Calculated properties

F/Cu(111) at a coverage of 6.1 atoms/nm², recoil ejection of F from the surface, 4.32 eV F recoil perpendicular to and away from the surface, outermost site, 3 F–Cu surface bonds, cell area 0.66 nm², 0 K, one run by r2SCAN molecular dynamics -> out-of-plane kinetic energy of the fluorine atom at 8.32 fs 3.54 eV, out-of-plane kinetic energy of the fluorine atom at 18.15 fs 2.30 eV, out-of-plane kinetic energy of the fluorine atom at 28.29 fs 1.50 eV, out-of-plane kinetic energy of the fluorine atom at 43.67 fs 0.95 eV, out-of-plane kinetic energy of the fluorine atom at 62.07 fs 0.75 eV
tantalum trialuminide (TaAl3) (I4/mmm, tetragonal), D0₂₂, ideal shear in the (110)[1-10] system, relaxed (other stresses zero) by DFT-r2SCAN -> small-strain shear modulus 84 GPa
reconstructed bare m-HfO2 (001), with O swapped for 2 Br at 0.9 nm⁻², recoil ejection of Br from the surface, 1.06 nm² slab at 0 K, outermost Br launched along the outward normal, 1 bond to substrate Hf by DFT-r2SCAN (remark: on a coarse k-mesh that may miss the band edges) -> computed band-gap energy of the slab before the impulse is applied 3.99 eV
amorphous Si3N4 with 4.3 NH2 and 4.3 NH per nm², band of the scissor of NH2 bonded to Si (4 modes per cell) at the reacting site before the step N-H* + HfCl4 → N-HfCl3* + HCl, 1.2 nm² cell by r2SCAN+rVV10 (remark: such values missed their lab check in r2SCAN+rVV10; one small patch, and a learned potential made the glass) -> intensity-weighted band center in the harmonic approximation 1551 cm^-1, harmonic band position after H → D exchange 1162 cm^-1
PtSSe-on-GaS heterobilayer in the AbbA BcA stacking, PtSSe planes S-Pt-Se bottom to top, stacking written from the bottom layer up, anion sites capitalized, lattice mismatch fully accommodated by strain by DFT (LDA) (remark: not checked against measurements) -> valence band maximum with respect to the top-surface vacuum level -5.334 eV, conduction band minimum relative to the top vacuum level -4.239 eV
clean alpha-Al2O3 (0001), ordered monolayer of the carboxylic acid C12H25NO2 (R-COOH → RCOO* + H*, R = 11-aminoundecyl, H* on a surface anion) by rev-vdW-DF2 (remark: this kind of calculation missed its lab check) -> surface coverage that minimizes the energy per molecule (out of 2.56, 3.41 and 5.11) 3.41 molecules/nm²
reaction Rh(C2H4)2(acac)* → Rh(C2H4)2* + acac* on Rh(111) precovered with 6.4 CH3 per nm², 1.57 nm² cell, acac: acetylacetonate by rev-vdW-DF2 (remark: this method missed its lab check on clean surfaces' barriers; the barrier may be too high, as the path starts above the reactants' lowest state; the saddle is mainly another motion than the bond's breaking; it binds differently on the clean surface) -> transition-state destabilization relative to the clean surface, both energies referenced to the gas (positive = less stable) 2.78 eV
zinc-blende Si0.5Ge0.5, vanadium interstitial, an ordered alloy, charge +2, spin 3/2, about Td symmetry, nucleus: Si with 4 Ge at 2.39 to 2.40 Å, 4.62 Å from the atom with the most spin, mean of 12 alike by DFT-HSE06 -> Voronoi atomic spin population ρ -0.003 electrons, local p-channel spin population (PAW-sphere projection) -0.003 electrons
clean Ir(111), band of the symmetric N-C stretch of CH3 bonded to N (one mode per cell) at the reacting site after the step SiMe3* → SiMe2* + Me* (earlier: SiMe3(NMe2) dissociates at its bond to NMe2), cell covering 1.0 square nanometres by DFT-PBEsol (remark: such values missed their lab check in r2SCAN+rVV10; the product may have lower forms) -> ω_harm 917 cm^-1
a-InGaO (In:Ga = 2:1), In atom (bonded to 6 O; 3.93 Å from the defect) at an O vacancy (charge +2; the missing O was bonded to 2 In and 1 Ga; nearest metals Ga at 2.0 Å, In at 2.2 Å, In at 2.6 Å, In at 3.0 Å and Ga at 3.4 Å) by DFT-r2SCAN (remark: not checked against measurements; a learned potential made the glass; without the cell's charged background, about 0.2 eV higher per unit of positive charge; with the core hole its sign may differ) -> initial-state ΔBE(In 1s) vs. the In mean in the defect-free film 0.35 eV, initial-state indium 1s core-electron binding energy minus that of the same atom without the defect -0.03 eV
h-BN (P63/mmc), B on N's site next to N on B's site, at the measured lattice, charge -1, spin 1/2, about C1 symmetry, nucleus: B with 3 N at 1.44 to 1.48 Å, 4.03 Å from the atom with the most spin by PBEsol on HSE06 geometries (remark: this charge is never the stable one) -> a_iso(¹¹B) 4.18 MHz, A_dip(¹¹B) (A∥ = A_iso + 2A_dip) 4.16 MHz, ¹¹B quadrupolar coupling constant C_Q 2.96 MHz, Voronoi atomic spin population ρ 0.055 electrons
Al(C2H5)3* dissociation to Al(C2H5)2* + C2H5* on Rh-precovered RhAl(110) (Al/Rh termination, 15.8 Rh adatoms nm⁻²), 1.01 nm² of surface per periodic cell by rev-vdW-DF2 (remark: this method missed its lab check on clean surfaces' barriers) -> saddle-point energy with respect to the gaseous reactant -2.99 eV, transition-state destabilization relative to the clean surface, both energies referenced to the gas (positive = less stable) -1.50 eV
hydroxylated h-La2O3(0001) (10.0 OH nm⁻²), band of the rock of CH3 bonded to Si (the higher in wavenumber of 2 such; 3 modes per cell) at the reacting site after the step O-H* + SiMe3(NMe2) → O-SiMe3* + HNMe2, cell covering 1.2 square nanometres by rev-vdW-DF2 (remark: not checked against measurements; one of several forms of this termination; the product may have lower forms) -> absolute IR intensity A per cell (E-field perpendicular to the surface) 2.6 km/mol
gaseous TiCl3(dmae), name: trichloro(2-dimethylaminoethoxo)titanium by G0W0@ωB97X-D3(BJ)//ωB97X-D3(BJ) (remark: not checked against measurements) -> ionisation energy of occupied level 7, counted from the highest, degenerate levels grouped 12.3 eV, ionisation energy of occupied level 8, counted from the highest, degenerate levels grouped 12.6 eV, ionisation energy of occupied level 9, counted from the highest, degenerate levels grouped 12.9 eV, ionisation energy of occupied level 10, counted from the highest, degenerate levels grouped 13.8 eV, ionisation energy of occupied level 11, counted from the highest, degenerate levels grouped 14.2 eV, ionisation energy of occupied level 12, counted from the highest, degenerate levels grouped 14.9 eV
H-terminated Si(100)-(2×1) (one H per dimer atom), N atom (in C2H6N; bonded to 2 C, and to Si of the surface) of the adsorbed product of the step Si-H* + HfCp(NMe2)3 → Si-NMe2* + HfH(C5H5)(NMe2)2, 0.85 nm⁻² coverage by HSE06 ΔSCF on r2SCAN+rVV10 geometries (remark: not checked against measurements; the product may have lower forms) -> N 1s CLS referenced to N bonded to 2 C and Hf in free CpHf(NMe2)3, average of 3 like atoms -0.05 eV
Pbcn HfO2 doped with Sr at a cation-site fraction of 3.12%, with O-site vacancy fractions of 1.56% compensating and 1.56% uncompensated, cell and ions relaxed to zero stress, single Hf31SrO62 SQS cell by DFT-PBEsol (remark: not checked against measurements) -> energy relative to the polar o-phase (Pca2_1) 81.4 meV per formula unit
interstitial H in amorphous In-Ga oxide (In:Ga = 1:2), 180-atom sample no. 8 by HISS + transition-state theory with r2SCAN prefactors (remark: a learned potential made the glass; the activation energy is too high, to judge by measurements) -> lg(D_0 / cm² s⁻¹), charge state +1, Arrhenius fit over 100–400 °C -0.4
gaseous TePhCl, name: chloro(phenyl)tellurium by ωB97M-V without VV10//ωB97X-D3(BJ) (remark: not checked against measurements) -> electronic contribution to the mean static polarizability 18.7 Å3
the reaction Si3H8* → SiH3SiH2SiH2* + H* on Si-terminated TaSi2(10-12) precovered with 7.9 CH3O per nm², 1.53 nm² cell by RPBE//rev-vdW-DF2 (remark: the surface itself rearranges; the layer rearranges into a lower form than its reference; an adsorbed state may be short-lived; it may split as it lands; the layer has a lower arrangement that the search missed; counts from the reactant's rearranged layer; the top may be too high, as its layer is in a higher form than the reactant's; the search may have missed a lower arrangement of the layer; may include a further rebuilding of the surface; getting through the layer probably has a higher barrier; the reactant is unbound in this method, so this means little) -> activation energy (E_a) relative to the adsorbed reactant state 2.30 eV
gaseous GeMe2F2, name: difluorodimethylgermane by binary-encounter-Bethe (BEB) theory on G0W0 levels//ωB97X-D3(BJ) (remark: this method missed its lab check) -> total electron ionization (EI) cross-section maximum 11.0 Å²
second transition state in the aqueous cleavage of the Si-N bond of Si(SiH3)2(NH2)-NHSiH3 (a cluster model of silicon-rich nitride) by water, 3 further explicit waters, in pure water, associative path; at this point: 2 H transfers by B3LYP-D4/C-PCM -> length of the Si–N bond to the leaving group 1.860 angstrom, magnitude of the imaginary wavenumber 839 cm^-1
amorphous In-Ga-Zn-O (In:Ga:Zn = 1:1:2), O atom (bonded to 1 Ga and 2 Zn; 2.82 Å from the defect) at interstitial H (charge -1; as H on metal; nearest metals Zn at 1.6 Å, Zn at 1.9 Å, Ga at 2.5 Å, Zn at 2.6 Å and Ga at 3.0 Å) by DFT-r2SCAN (remark: not checked against measurements; a learned potential made the glass; usually not the lowest form at this charge; without the cell's charged background, about 0.2 eV higher per unit of positive charge; with the core hole its sign may differ) -> initial-state ΔBE(O 1s) vs. the O mean in the defect-free film -0.55 eV, initial-state oxygen 1s core-electron binding energy minus that of the same atom without the defect -0.20 eV
one Pb atom on free-standing monolayer 1H-MoSe2 with one Mo vacancy by RPBE on r2SCAN+rVV10 geometries (remark: not checked against measurements; leaving the opening costs more) -> through-plane migration barrier across the sheet from the deepest site 1.14 eV
bixbyite In2O3 (Ia-3), Ga on In's site next to interstitial O, charge +1, spin 1/2, on the In site with 6 O at a mean 2.19 Å, about C1 symmetry, nucleus: In with 6 O at 2.09 to 2.23 Å, 3.17 Å from the atom with the most spin by DFT-HSE06 -> ¹¹⁵In nuclear quadrupole coupling constant 178 MHz, asymmetry of the EFG tensor 0.11, Voronoi atomic spin population ρ 0.000 electrons, integrated s spin density inside the atomic PAW sphere -0.001 electrons, local p-channel spin population (PAW-sphere projection) -0.001 electrons, d-orbital spin population in the atom's PAW sphere 0.001 electrons
SiC (P63mc), recoiling C atom, 4H polytype, on one of the polytype's inequivalent sites, bonded to 4 Si, 192-atom cell at 0 K, kicked along [0.45 0.55 -1 0.12], 26° from pointing at a bonded neighbour, on a line that passes 0.8 Å from the C atom 3.0 Å ahead by r2SCAN molecular dynamics -> peak kinetic energy of the most energetic secondary recoil for a primary recoil of 42.8 eV 10.5 eV, peak kinetic energy of the most energetic secondary recoil for a primary recoil of 46.9 eV 11.1 eV, peak kinetic energy of the most energetic secondary recoil for a primary recoil of 51.4 eV 13.5 eV
boron arsenide (BAs) (F-43m, cubic), shear plane (111), shear direction [11-2], constant isotropic confining pressure 4 GPa, all other stresses relaxed, stress and strain zeroed after pressurization by DFT-r2SCAN -> interatomic distance of the most elongated B-As neighbor pair at 0% applied shear strain 2.054 angstrom, interatomic distance of the most elongated B-As neighbor pair at 1.4% applied shear strain 2.054 angstrom, interatomic distance of the most elongated B-As neighbor pair at 3.5% applied shear strain 2.055 angstrom, interatomic distance of the most elongated B-As neighbor pair at 7% applied shear strain 2.060 angstrom, interatomic distance of the most elongated B-As neighbor pair at 10.5% applied shear strain 2.066 angstrom, interatomic distance of the most elongated B-As neighbor pair at 14% applied shear strain 2.076 angstrom
zirconium disilicide (ZrSi2) (Cmcm, orthorhombic), migration of the chlorine interstitial, in its equilibrium configuration Cl kicks out a host Si and occupies its site, at the rate-limiting transition state for 3D diffusion, Cl coordinated by 2 Si and 3 Zr, host Si displaced off-lattice by DFT-r2SCAN -> q_Bader(Cl) -1.04 e, chlorine atomic volume V from Bader partitioning 15.9 Å3
ordered Hf0.5Zr0.5O2 (Pc, monoclinic), aluminum–hydrogen defect pair (Al(Hf)–H(i)), polar orthorhombic phase, Hf and Zr in alternate (001) planes, charge +1, spin 1/2, about C1 symmetry, nucleus: O with 1 H at 0.98 Å, 1 Al at 1.94 Å, 1 Zr at 2.43 Å and 1 Hf at 2.59 Å, 2.48 Å from the atom with the most spin by DD-PBE0 on HSE06 geometries (remark: a lower, rearranged state exists) -> ¹⁷O hyperfine coupling (A_xx + A_yy + A_zz)/3 -22.1 MHz, axial component of the ¹⁷O hyperfine tensor, (A∥ − A_iso)/2 -12.3 MHz, oxygen-17 quadrupole coupling constant (QCC) -4.73 MHz, Voronoi atomic spin population ρ 0.064 electrons
restructured clean m-ZrO2(001) after adsorption of 8.4 HBr molecules per nm², simulation cell with a 1.07 nm² cross-section parallel to the surface by HSE06//r2SCAN+rVV10 (remark: a rebuilt layer, which a real surface needn't reach) -> E_v of the slab's upper half relative to E_vac -7.76 eV, lowest unoccupied eigenvalue of the upper half of the slab, aligned to the vacuum level -3.81 eV
substitutional tantalum (Ta_Hf) near the interface in an amorphous HfO2-on-SiO2 stack, both layers amorphous, 0.1 Å into the amorphous HfO2 from interface 2, at a site bonded to 7 O, Fermi level at the VBM of amorphous HfO2, against bcc Ta and hcp Hf by DFT-r2SCAN (remark: one site in one model; includes a wider rearrangement of the stack; not converged with the cell's size; not checked against measurements) -> E_f (q = -2) 10.48 eV, E_f (q = -3) 14.32 eV, E_f (q = -4) 18.94 eV
reaction AlH(CH3)2* → AlH(CH3)* + CH3* on Al-terminated γ-TiAl(110) precovered with 17.5 Al per nm², 1.37 nm² of surface per periodic cell by r2SCAN+rVV10//rev-vdW-DF2 (remark: the same calculation in rev-vdW-DF2 missed its lab check on clean surfaces' barriers; the barrier may be far too high, as the top wasn't joined to the reactant; no saddle, as the path falls straight to the products; the slab's lower magnetic state isn't used) -> proposed-path E_max relative to infinitely separated product adsorbates 0.29 eV, apparent activation energy along the proposed path, relative to the reactant in the gas phase -1.21 eV
isolated Ti adatom at the A step of stepped Re(0001) (square microfacet) by transition-state theory on PBEsol with r2SCAN+rVV10's prefactor (remark: the same calculation in r2SCAN+rVV10 missed its lab check on barriers) -> terrace site-to-site jump frequency per path at 25 °C 1.4e+10 s⁻¹, terrace site-to-site jump frequency per path at 100 °C 3.9e+10 s⁻¹